Simulation summary

We ran DFT (PBEsol) on RbPdF3 [Pm-3m] and found that its static k value is 27.5.
When cubic Ac2MgSiO6 [Fm-3m, #225] is calculated with DFT (r2SCAN), the static k value is 22.0.
When calcite lutetium orthoborate is calculated with r2SCAN+rVV10, the static k value is 11.9.
We ran r2SCAN+D4 on Lu(OH)Cl2 [P21/m] and found that its static k value is 7.4.
We ran r2SCAN+rVV10 on orthorhombic lithium borofluoride [Cmcm, #63] and found that its static k value is 5.2.
We ran r2SCAN+rVV10 on tetragonal thallium indium selenide [I4/mcm, #140] and found that its static k value is 29.0.
When RbLuO2 [R-3m] is calculated with DFT (r2SCAN), the static k value is 14.8.
We ran DFT (r2SCAN) on BaLa2Th2O8 [R-3m] and found that its static k value is 26.3.